formula	symmetry	system	theory	remark	result
(0001) surface of β-Si<sub>3</sub>N<sub>4</sub> bearing 6.0 OH and 6.0 NH per nm²	-	recoil ejection of H from the surface, H recoil perpendicular to and away from the surface, site 0.69 Å below the outermost atom, 1 H–N surface bond, cell area 1.50 nm², 0 K	HSE06 on r2SCAN geometries	not checked against measurements	vertical dissociation energy for removing a neutral hydrogen atom at fixed geometry 4.97 eV
MoF<sub>6</sub> on bare C-type (bixbyite) In<sub>2</sub>O<sub>3</sub>(111)	-	coverage 0.56 per nm², reacted: split into MoOF5 (with O from the surface, on In) and F (on In), 1 Mo-F bond opened	r2SCAN+rVV10	not checked against measurements; other products may be lower	reactive adsorption energy relative to the gas-phase molecule (negative = exothermic) -3.91 eV
Ti<sub>5</sub>Si<sub>3</sub>	P6<sub>3</sub>/mcm, #193	bound S–vacancy pair, with the vacancy on the Ti site,, minimum-energy V_Ti site, S neighbors: 5 Ti	RPBE on rescaled r2SCAN geometries	not checked against measurements; includes the vacancy's move to another kind of site; a site further from the vacancy may bind it more	vacancy trapping energy of interstitial sulfur neglecting zero-point energy (positive when trapping is favorable) -0.47 eV; trapping energy of interstitial sulfur at the vacancy (positive if trapping is favourable, including r2SCAN zero-point energy) -0.46 eV
amorphous multicomponent oxide with In, Ga and Zn cations in a mole ratio of 5:1:3	-	O atom (bonded to 4 In; 3.09 Å from the defect) at an O vacancy holding one H (charge +1; as H on metal; the missing O was bonded to 2 In and 2 Zn; nearest metals In at 1.9 Å, Zn at 2.0 Å, Zn at 2.4 Å, In at 2.6 Å and Ga at 3.5 Å)	LAK on r2SCAN geometries	such values missed their lab check; a learned potential made the glass	¹⁷O quadrupolar coupling constant C_Q 1.91 MHz
HfZrO4	Pc	Y on Zr's site next to interstitial H, polar orthorhombic phase, Hf and Zr in alternate (001) planes, charge -2	DFT (r2SCAN)	-	Bader charge on a single O atom at 1.9 Å from the defect centre -1.34 e; Bader charge on a single O atom at 2.0 Å from the defect centre -1.33 e; Bader charge on a single O atom at 2.3 Å from the defect centre -1.33 e; Bader charge on a single O atom at 2.5 Å from the defect centre -1.32 e; Bader charge on a single Zr atom at 2.6 Å from the defect centre 2.60 e; Bader charge on a single Hf atom at 2.6 Å from the defect centre 2.59 e
bare (101) surface of anatase TiO<sub>2</sub>	-	surface O atom (bonded to 2 Ti, and to Al of the adsorbate; level with the adsorbate-free surface's top heavy atom) beside intact adsorbed AlCl3, coverage 0.86 × 10¹⁴ cm⁻²	r2SCAN+rVV10	-	d<sub>min</sub>(O–Ti) 1.95 Å; maximum O–Ti bond length 2.00 Å; O–Al bond length to the adsorbate 1.77 Å
SiH<sub>2</sub>I<sub>2</sub> adsorbed on the Cp-precovered, Co/Si-terminated CoSi(100) surface (1.9 Cp/nm²)	-	slab area 1.56 × 10⁻¹⁴ cm² per cell	RPBE//rev-vdW-DF2	the same calculation in rev-vdW-DF2 missed its lab check on clean surfaces; it may split as it lands; an adsorbate has partly split; an adsorbed state may be short-lived; the clean surface's cell may differ in width	coverage-induced change in adsorption energy from the clean surface (positive if weaker) 0.16 eV
amorphous multicomponent oxide with In, Ga and Zn cations in a mole ratio of 3:1:1	-	O atom (of a hydroxyl; neighbours Ga at 1.99 Å (which has 6 O), In at 2.21 Å (5 O), In at 2.51 Å (6 O); H at 0.982 Å; 0.98 Å from the defect) at interstitial H (charge +1; as a hydroxyl; nearest metals Ga at 2.4 Å, In at 2.6 Å, In at 2.7 Å, Zn at 2.8 Å and In at 3.0 Å)	r2SCAN ΔSCF	a learned potential made the glass; without the cell's charged background, about 0.2 eV higher per unit of positive charge	O 1s core-level binding energy shift relative to the O average in the defect-free film 1.66 eV
3C-SiC	F-43m, #216	point defect Be<sub>Si</sub>, 3C polytype, charge 0, spin 1, about C2v symmetry, nucleus: C with 3 Si at 1.87 Å and 1 Be at 2.11 Å, with the most spin, mean of 2 alike	PBEsol on HSE06 geometries	-	isotropic HFCC for ¹³C 19.0 MHz; ¹³C anisotropic hyperfine parameter b (A∥ = a + 2b) 15.0 MHz; integrated spin magnetization in the atom's Voronoi volume 0.348 electrons
an In dangling bond (backed by two As and one O) near the interface of Al2O3 on In-terminated InAs(001)	-	0.5 Å into the InAs from interface 2, the lower cation-terminated (001) face of InAs against Al2O3	hybrid DFT (HSE06)	one site in one model; one charge is only metastable; a nearby site is lower; a lower state of another sort isn't counted; this method failed its lab check on Si and SiC	+1/0 CTL relative to the InAs VBM 1.07 eV; distance below the InAs CBM of the Fermi level at which charge states +1 and 0 have equal formation energy -0.83 eV; thermodynamic transition level ε(+1/0) relative to the valence band maximum of amorphous Al<sub>2</sub>O<sub>3</sub> 2.90 eV; E<sub>C</sub> − E<sub>t</sub> (+1/0, a-Al<sub>2</sub>O<sub>3</sub>) 2.54 eV
a Si vacancy with added H near the interface of Si3N4 on Si(001)	-	1.2 Å into the Si from interface 1	hybrid DFT (HSE06)	one site in one model; includes a wider rearrangement of the stack; the carrier is trapped on other atoms nearby; not checked against measurements	energy of the passivation reaction with respect to free H<sub>2</sub> molecules, for a Fermi level at the center of the Si bandgap (negative values exothermic) -1.76 eV
monoclinic HfO2	P21/c	S on O's site next to interstitial H, on the O site with 3 Hf neighbours at a mean 2.08 Å, net spin 1 μB at charge 0 and 0 μB at charge -1	DD-r2SCAN	one charge is never the lowest (negative U); the host also self-traps holes; such barriers missed their lab check, and real ones can be far lower	Marcus barrier for valence-band hole capture by the -1 charge state 0.31 eV
Mo	Im-3m, #229	random substitution of molybdenum by copper, 6.0 defects per 100 lattice sites	DFT (PBEsol)	-	d<sub>min</sub>(Cu–Cu) 2.57 Å; minimum interatomic distance r<sub>min</sub> for Cu-Mo pairs 2.63 Å; d<sub>min</sub>(Mo–Mo) 2.61 Å
MgAl<sub>2</sub>O<sub>4</sub> spinel	-	point defect Sn<sub>Mg</sub>	G0W0@r2SCAN + r2SCAN relaxation energies	the host's gap may be too narrow; not converged with the cell's size; not checked against measurements	(2+/+) double donor level above the valence band 4.82 eV; (+/0) donor level above the valence band 5.26 eV
gas-phase ligand exchange SiBr4 + Al(N(CH3)2)3 → SiBr3N(CH3)2 + Al(N(CH3)2)2Br	-	-	transition-state theory with Eckart tunneling on PW6B95-D3(BJ)//ωB97X-D3(BJ)	not checked against measurements	log10 of the bimolecular rate constant in cm³/(molecule·s) at 100 °C (high-pressure limit) -16.6; log10 of the bimolecular rate constant in cm³/(molecule·s) at 200 °C (high-pressure limit) -16.5; log10 of the bimolecular rate constant in cm³/(molecule·s) at 300 °C (high-pressure limit) -16.3; log10 of the bimolecular rate constant in cm³/(molecule·s) at 400 °C (high-pressure limit) -16.2
amorphous Ga-Zn oxide (Ga:Zn = 2:1)	-	O atom (bonded to 2 Ga and 1 Zn; 3.07 Å from the defect) at an O vacancy (charge +2; the missing O was bonded to 2 Ga and 1 Zn; nearest metals Ga at 1.8 Å, Zn at 2.3 Å, Ga at 2.4 Å, Ga at 3.1 Å and Ga at 3.1 Å)	DFT (r2SCAN)	not checked against measurements; a learned potential made the glass; without the cell's charged background, about 0.2 eV higher per unit of positive charge; with the core hole its sign may differ	initial-state oxygen 1s core-electron binding energy minus its mean value in the film without defects -0.37 eV; O 1s binding energy shift in the initial-state approximation, relative to the same atom without the defect 0.27 eV
amorphous In-Ga-Zn oxide (In:Ga:Zn = 1:2:1)	-	Ga atom (bonded to 4 O; 3.07 Å from the defect) at an O vacancy (charge 0; the missing O was bonded to 1 In, 1 Ga and 1 Zn; nearest metals Ga at 1.7 Å, Zn at 1.7 Å, In at 2.9 Å, Ga at 3.1 Å and Ga at 3.2 Å)	DFT (r2SCAN)	such values missed their lab check; a learned potential made the glass; includes a lasting rearrangement of the glass; the sign means little, as η is near 1	⁷¹Ga NMR quadrupolar coupling parameter C_Q 13.0 MHz; electric field gradient asymmetry parameter 0.97
Ge	Fd-3m	ordered alloy with Sn on 1 of 8 Ge sites, neutral Ge7Sn cell of symmetry P-43m, in shear on (111) along [11-2], other stresses relaxed	RPBE	not checked against measurements; earlier instabilities weren't tested	ideal shear strength (first maximum of the true stress) 4.16 GPa; critical engineering shear strain at the stress peak 24.5 %; solute-induced relative change in the ideal shear strength (ISS) of the host -15.6 %
2H-AlN	-	(Zr<sub>Al</sub>–N<sub>i</sub>) defect complex, charge -1, spin 1/2, about C1 symmetry, nucleus: N with 3 Al at 1.76 to 2.00 Å and 1 Zr at 2.05 Å, part of the defect, 2.06 Å from the atom with the most spin	hybrid DFT (HSE06)	this charge is never the stable one	¹⁴N isotropic hyperfine coupling constant 36.7 MHz; nitrogen-14 anisotropic hyperfine parameter (A∥ − a)/2 22.3 MHz; ¹⁴N NQCC 2.04 MHz; asymmetry parameter η 0.04; integrated spin magnetization in the atom's Voronoi volume 0.400 electrons; integrated s spin density inside the atomic PAW sphere 0.018 electrons
zinc-blende GaAs	F-43m	Zr on Ga's site, net spin 0 μB at charge +1 and 1 μB at charge 0	DD-r2SCAN + one-dimensional multiphonon theory with HSE06 coupling	other routes probably dominate; depends on where the coupling is taken; such values missed their lab check badly, and real capture can be far faster	σ<sub>n</sub>(T = 300 K) for direct multiphonon capture of an electron at a defect of charge +1 2.6e-22 cm²
HI adsorbed on the Al-terminated Ni<sub>2</sub>Al<sub>3</sub>(10-11) surface	-	-	rev-vdW-DF2	this method missed its lab check; some starts fell apart, so it may be short-lived	adsorption energy E<sub>ads</sub> (negative = bound) -0.44 eV
diffusion of the pair of substitutional W and a vacancy on Si sites along the (112)[1-10] symmetric tilt grain boundary in C11b MoSi2	-	-	RPBE	not checked against measurements; the defect's lowest form includes an antisite, and might come apart	diffusion barrier along [1-10] 2.55 eV; diffusion barrier along [11-1] 3.50 eV; lowest activation energy for migration along the boundary minus that in the bulk 1.51 eV; migration barrier in the easiest direction minus the bulk's, plus the segregation energy -0.92 eV
aqueous WO<sub>2</sub>(OH)-OWO<sub>2</sub>OH + HF<sub>2</sub>⁻ reaction (W–O cleavage, WO<sub>3</sub> cluster model)	-	1 further explicit water, 1 mol/L etchant, metal-first pathway (the new group binds the metal first)	ωB97M-V/C-PCM//B3LYP-D4	this method missed its lab check; the vibrations don't confirm a saddle; includes the metal's uptake of water; the metal may hold too few waters; with so few waters the separated reactants lie too high, so the etchant seems too reactive; forms with a further bridge, which can be much lower, were left out	ΔG<sub>TS1</sub> referenced to the separate reactants (W–F bond making and H transfer, T = 25 °C) -39.3 kJ/mol
CdI2-type HfS<sub>2</sub>	-	point defect Co<sub>Hf</sub>	hybrid DFT (HSE06)	this method missed its lab check on levels	ZPL position for electron capture by a center of charge 0 1.48 eV; Franck–Condon shift for electron capture at charge 0 0.28 eV; mean energy of the phonons coupled to electron capture by a center of charge 0 27 meV; lower bound on the Huang–Rhys factor S for electron capture in charge state 0 10.5; classical barrier height E<sub>b</sub> for radiationless electron capture at defect charge 0 1.26 eV; emission maximum assuming radiative electron capture by a center of charge 0 1.20 eV
monoclinic ZrO2	P21/c	Tc on Zr's site, charge -1, spin 1, about C1 symmetry, nucleus: O with 3 Zr at 2.13 to 2.25 Å and 1 Tc at 2.22 Å, 2.22 Å from the atom with the most spin	hybrid DFT (HSE06)	-	¹⁷O principal hyperfine coupling constant (smallest in magnitude) -3.37 MHz; ¹⁷O principal hyperfine coupling constant (middle by magnitude) -4.34 MHz; principal component of A(¹⁷O) with the largest absolute value -9.61 MHz; core-polarization contribution to the ¹⁷O isotropic hyperfine coupling constant 0.88 MHz
Ru(0001), with a full layer of H in fcc hollows	-	C atom (in a molecule with no bond to the surface; bonded to 2 H and 2 C; one of 2 alike) of intact adsorbed Ru(EtCp)2, coverage 0.99 per nm²	PBEsol ΔSCF on r2SCAN+rVV10 geometries	its lab check passed, but had no case like this	C 1s binding energy (referenced to the Fermi level, calibrated to one measured line) 284.46 eV
Ta<sub>2</sub>N	P-31m, #162	point defect Cr<sub>Ta</sub>, chemical-potential range limited by precipitation of the pure elements or by vacancies forming spontaneously, without other compounds as competing phases	PBEsol on r2SCAN geometries	not checked against measurements	heat of solution of bulk chromium at the Ta-rich limit 1.51 eV; heat of solution of bulk chromium at the N-rich limit -0.07 eV
cubic InAs	F-43m, #216	point defect Cr<sub>In</sub>, charge state +1, 2 unpaired electrons, free-carrier scattering neglected, defect concentration 1 × 10²⁰ cm⁻³	r2SCAN + T-matrix and Boltzmann transport	this method missed its lab check on dopants that give free carriers; leaves out scattering by the defect's spin or reorientation; the host's gap nearly or wholly closes in this functional	lattice thermal conductivity at 300 K with defect scattering from the mass difference only 20.8 W/mK
amorphous InGaZnO4	-	O atom (bonded to 1 In, 1 Ga and 1 Zn; 2.67 Å from the defect) at interstitial H (charge +1; as a hydroxyl; nearest metals Ga at 2.6 Å, In at 2.7 Å, In at 2.7 Å, Ga at 3.0 Å and Zn at 3.4 Å)	HSE06 on r2SCAN geometries	such values missed their lab check; a learned potential made the glass; includes a lasting rearrangement of the glass	¹⁷O quadrupolar coupling constant C_Q 5.60 MHz
cubic Y<sub>2</sub>O<sub>3</sub>	-	vacancy-mediated indium diffusion on the yttrium sublattice, path: the lowest for long-range travel, charge -3	DFT (r2SCAN)	a rival form or path lies close; not checked against measurements	lowest principal value of the migration dipole tensor, P<sub>saddle</sub> − ⟨P<sub>ground</sub>⟩ with the ground state averaged over its orientations (positive when it dilates the lattice) -10.2 eV; intermediate principal value of the saddle-point elastic dipole tensor relative to the orientation-averaged ground state (positive = expansive) -1.0 eV; max. principal value of the migration dipole tensor, transition state minus orientational average of the ground state (> 0 for expansion) 10.2 eV
N<sub>2</sub> adsorbed on bare hexagonal La<sub>2</sub>O<sub>3</sub>(0001)	-	intact molecule, surface coverage 0.83 nm^-2	r2SCAN+rVV10	-	shortest bond length between an N atom of the adsorbate and an La atom of the surface 2.94 Å; largest change in N-N bond length on adsorption 0.000 Å
gaseous Ca(O2CH)	-	name: (formato)calcium	G0W0@ωB97X-D3(BJ)//ωB97X-D3(BJ)	not checked against measurements	negative of the energy of occupied level 7 relative to vacuum, counted from the highest, degenerate levels grouped 20.1 eV; negative of the energy of occupied level 8 relative to vacuum, counted from the highest, degenerate levels grouped 30.3 eV; negative of the energy of occupied level 9 relative to vacuum, counted from the highest, degenerate levels grouped 33.2 eV